First-principles data

1. TiNF (space group F-43m): GGA-PBEsol density 4.646 g/cm³, mean distance to the nearest neighbour 2.109 Å, lattice constant a 4.872 Å, mean distance from the Ti site to its 8 nearest neighbours 2.109 Å
2. Sc2FeO3S (space group P-6m2): GGA-PBEsol density 3.759 g/cm³, mean distance to the nearest neighbour 2.079 Å, lattice constant a 3.315 Å, mean distance from the Fe site to its 3 nearest neighbours 1.914 Å